Calculated properties

1. a Si dangling bond (backed by three O) near the interface of SiO2 on Si0.75Ge0.25(110) strained to Si, 4.3 Å into the amorphous SiO2 from interface 2, total charge 0, reaction: Si-H + HF → Si-F + H2: RPBE (remark: one path at one site in one model; not checked against measurements) forward energy barrier 1.60 eV
2. Si dangling bond (back-bonded to two Ge and one Si) near the HfO2/SiO2/Si0.75Ge0.25(001) interface with Si0.75Ge0.25 strained to Si, 0.6 Å into the Si0.75Ge0.25 from interface 4, the lower (001) face of Si0.75Ge0.25 against SiO2, total charge 0, reaction: Si-F → bare Si + F in a nearby bond: DFT-HSE06 (remark: one path at one site in one model; more than one step, with one saddle converged; not checked against measurements) forward energy barrier 2.46 eV, E_TS − E_FS 0.69 eV